Task: estimate the PBEsol result for Cs₆H₂ClF₃ [Cm, no. 8] (remark: without LO-TO splitting).
Answer: highest Γ-point phonon frequency 648 cm⁻¹

Q: What does GW (G0W0 from r²SCAN) give for an ultrathin sheet of ordered SnSe₀.₇₅Te₀.₂₅?
A: The computed direct gap E_g,dir is 2.073 eV.

Q: What does LAK give for HgCd₃S₂Se₂ [R3m, no. 160] (remark: doubtful: it includes the strain energy of another functional's geometry)?
A: The formation energy from the elements is -0.67 eV/atom.

Task: estimate the PET-MAD-S 1.6 (machine-learned potential) result for Ag₂CdSiS₃Te [Cm, no. 8].
Answer: Hill-averaged shear modulus G_H 16.18 GPa, modulus of elasticity (Hill average) 43.86 GPa, Voigt-Reuss-Hill Poisson ratio ν_VRH 0.356, longitudinal wave velocity of the polycrystalline aggregate 3.801 km/s, v_t (polycrystal) 1.799 km/s and elastic Debye temperature θ_D 208.7 K

Q: What does PET-OMat-S (machine-learned potential) give for Ru₄Ag₂CuNi₅ [Cm, no. 8] (44% unlike-species pairs, Cm ordering)?
A: The volume per atom is 13.2 Å3/atom.

Task: estimate the BLYP result for Sc₃FeSn [Pm-3m, no. 221].
Answer: formation energy from the elements -0.21 eV/atom

Task: estimate the optB88-vdW result for an ultrathin sheet of FeCoPI (remark: doubtful).
Answer: density of states within about 0.2 eV of the Fermi energy 0.776 states/eV per atom

Task: estimate the SOGGA result for La₃LuRu₄Sn₂ [Amm2, no. 38] (remark: doubtful: it includes the strain energy of another functional's geometry).
Answer: formation energy from the elements -0.33 eV/atom

Task: estimate the r2SCAN result for Cu₄Zn₂SiGeSe₆Te₂ [Pm, no. 6] (+1.8% shear deformation between [010] and [100]) (remark: doubtful: the gap is so narrow that the bands may be crossed or inverted).
Answer: computed band gap 0.13 eV

Q: What does HSE06 give for Zr₂Mo₃Ni [R-3m, no. 166]?
A: The density of states within about 0.2 eV of the Fermi energy is 0.750 states/eV per atom.

Q: What does WC give for ZrIrSi [Pnma, no. 62] (remark: doubtful: it includes the strain energy of another functional's geometry)?
A: The formation energy from the elements is -1.16 eV/atom.

Task: estimate the r2SCAN result for MgH₁₂TeO₉ [R3, no. 146].
Answer: formation energy from the elements -1.26 eV/atom